- zinc-blende AsGa [No. 216], Ga-on-As antisite defect next to a Zn-on-Ga substitution, energetically preferred configuration in each charge state: DD-r²SCAN relaxation volume in charge state 0 6.8 Å³, lower bound over defect orientations of the formation energy change per unit tensile biaxial strain in the (001) plane, defect charge 0 -60 meV/%, max. slope of formation energy vs. (001) biaxial tensile strain across orientational variants of the defect, charge 0 -25 meV/%, minimum ∂E_form/∂ε over orientations, uniaxial tension along [110] with lateral relaxation, charge state 0 -74 meV/%, rate of change of the formation energy with uniaxial-stress tensile strain along [110], q = 0, highest value over orientations 15 meV/%
- monoclinic HfO₂, In-on-Hf substitution next to a Nb-on-Hf substitution, energetically preferred configuration in each charge state: HSE06 (remark: not checked against measurements) relaxation volume in charge state 0 -0.6 Å³, dE_f/dε for biaxial strain in the (001) plane, tension positive, q = 0 44 meV/%, strain derivative of the defect formation energy under uniaxial tension along [100], charge state 0 12 meV/%
- 4H-SiC [P63mc], P on Si's site next to vanadium (V, which isn't a vacancy) on Si's site, in its lowest form at each charge: r2SCAN (remark: the pair may not be bound; not checked against measurements) relaxation volume in charge state +2 with the Fermi level at the valence band maximum 0.0 Å³, Ω_rel for q = +2 with E_F at the conduction-band minimum 0.7 Å³, change in formation energy per unit tensile biaxial strain in the (001) plane for charge state +2 with the Fermi level at the valence band maximum -104 meV/%, strain derivative of the defect formation energy for uniaxial stress along [100] (tensile strain positive), charge state +2, E_F at the VBM, minimum over defect orientations -58 meV/%, formation energy change per unit tensile strain under [100] uniaxial stress, highest value over orientations, q = +2, E_F at the valence band maximum -31 meV/%
- ordered Hf₀.₅Zr₀.₅O₂ [No. 7], N-on-O substitution next to a Sc-on-Hf substitution, ordered phase of the alloy, minimum-energy defect configuration at each q: DD-r²SCAN (remark: not checked against measurements) relaxation volume in charge state +2 with the Fermi level at the valence band maximum 3.7 Å³, Ω_rel for q = +2 with E_F at the conduction-band minimum 8.0 Å³, change in formation energy per unit tensile biaxial strain in the (001) plane for charge state +2 with the Fermi level at the valence band maximum -77 meV/%, strain sensitivity of the charged-state formation energy at the VBM, q = +2, uniaxial tensile stress along [100], signed per unit tensile strain -2 meV/%